Computed values

[HSE06] O vacancy near the amorphous Al2O3/β-Ga2O3(-201) interface, 1.1 Å into the β-Ga2O3 from interface 1 (remark: one site in one model; a metastable level; this method missed its lab check): charge transition level (CTL) +2/+1 with the β-Ga2O3 VBM set to zero = 2.77 eV, charge transition level (CTL) +1/0 with the β-Ga2O3 VBM set to zero = 1.99 eV